{"formula": "Ni2Te4Br", "sg": "R-3m", "case": "orbitals: Br Ni Te", "xc": "r²SCAN+rVV10", "share of Br s in the states at a free layer's Fermi level [%]": 0.00, "share of Br p in the states at a free layer's Fermi level [%]": 6, "share of Ni s in the states at a free layer's Fermi level [%]": 0.00, "share of Ni d in the states at a free layer's Fermi level [%]": 14, "share of Te s in the states at a free layer's Fermi level [%]": 2, "share of Te p in the states at a free layer's Fermi level [%]": 74}